monoclinic tantalum(IV) telluride (C2/m), Te-site Sn (Sn_Te) (site 1 of 3), 8.33% Sn doping by r2SCAN+SOC → density of states within about 0.4 eV of the Fermi level 0.475 states/eV per atom
Ir1 Nb1 (P4/mmm), Ir-site Ta (Ta_Ir), 1 out of 16 by r2SCAN meta-GGA → density of states within about 0.4 eV of the Fermi level 0.690 states/eV per atom
Hf1 Mn1 (Fd-3m), Hf-site Ti (Ti_Hf), 1 out of 12 by DFT (PBEsol) (remark: doubtful) → density of states within about 0.4 eV of the Fermi level 1.213 states/eV per atom, spin polarisation near the Fermi level 0.47 %, net spin moment of the cell 0.164 μB
Hf4GaGeC2 (P-6m2) by DFT (PBEsol) → density of states within about 0.4 eV of the Fermi level 0.313 states/eV per atom
ordered Mg0.5Zn0.5HfRh2 (R-3m), neutral Rh-on-Zn antisite (Rh_Zn), 32 atoms per supercell by DFT (PBEsol) (remark: doubtful) → density of states within about 0.4 eV of the Fermi level 0.374 states/eV per atom
Co8 Fe3 Ni1 Pd1 (Cm) by r2SCAN meta-GGA → density of states within about 0.4 eV of the Fermi level 0.750 states/eV per atom, spin polarisation near the Fermi level -65.96 %, largest spin moment on one atom 2.946 μB
ordered WVS3.5Se0.5 (P1), vanadium-site Sb (Sb_V) (site 1 of 2), 1 out of 4 by SOGGA11 → density of states within about 0.4 eV of the Fermi level 0.347 states/eV per atom, spin polarisation near the Fermi level -2.94 %, net spin moment of the cell 0.953 μB, largest spin moment on one atom 0.374 μB
Mo9 Ta2 (P-1) by r2SCAN+SOC → density of states within about 0.4 eV of the Fermi level 0.477 states/eV per atom